Simulation summary

amorphous InGaZnO4, In atom (neighbours O at 2.03, 2.09, 2.11, 2.22 and 2.26 Å; nearest metal Zn at 3.07 Å; 2.07 Å from the defect) at an O vacancy (charge +2; the missing O was bonded to 3 In; nearest metals In at 2.1 Å, In at 2.2 Å, In at 2.2 Å, Zn at 3.0 Å and In at 3.2 Å); DFT (r2SCAN) (remark: not checked against measurements; a learned potential made the glass; without the cell's charged background, about 0.2 eV higher per unit of positive charge; with the core hole its sign may differ); initial-state In 1s binding-energy shift (relative to its element's mean in the defect-free film) 0.31 eV; initial-state In 1s binding-energy shift (relative to the same atom without the defect) 0.46 eV
amorphous SiO2 with 4.1 OH groups per square nanometer, reaction OH* + EtSH → SEt* + H2O (surface group's replacement), periodic surface cell, 1.45 nm²; RPBE//r2SCAN+rVV10 (remark: not checked against measurements; one patch of a glass that a learned potential made); activation barrier (from the adsorbed state) 1.96 eV; transition-state energy (relative to the separated reactants) 1.83 eV; reverse barrier (from the adsorbed products) 1.15 eV